First-principles data

With r²SCAN, quasi-harmonic to first order, we obtain for Al₃Ti₂Zn₃ [Pmmm, #47] a r²SCAN orientation-averaged coefficient of linear thermal expansion at 300 K of 11.5 ppm/K, a mean αL (r²SCAN, 300–1000 K) of 12.5 ppm/K, an average Grüneisen parameter at 300 K (r2SCAN) of 1.56 and a (∂P/∂T)_V at 300 K (r2SCAN) of 3.92 MPa/K.
With r²SCAN, quasi-harmonic to first order, we obtain for Pm3Pd20P6 [Fm-3m] a r²SCAN orientation-averaged coefficient of linear thermal expansion at 300 K of 14.1 ppm/K, a mean αL (r²SCAN, 300–1000 K) of 14.7 ppm/K, an average Grüneisen parameter at 300 K (r2SCAN) of 2.68 and a (∂P/∂T)_V at 300 K (r2SCAN) of 6.66 MPa/K.
With r²SCAN, quasi-harmonic to first order, we obtain for Ir₂MgO₄ [Fd-3m, #227] a r²SCAN orientation-averaged coefficient of linear thermal expansion at 300 K of 4.3 ppm/K, a mean αL (r²SCAN, 300–1000 K) of 5.6 ppm/K, an average Grüneisen parameter at 300 K (r2SCAN) of 0.86 and a (∂P/∂T)_V at 300 K (r2SCAN) of 2.30 MPa/K.
With r²SCAN, quasi-harmonic to first order, we obtain for F₆FeKLiTl [F-43m, #216] a r²SCAN orientation-averaged coefficient of linear thermal expansion at 300 K of 37.8 ppm/K, an average Grüneisen parameter at 300 K (r2SCAN) of 2.08 and a (∂P/∂T)_V at 300 K (r2SCAN) of 5.68 MPa/K.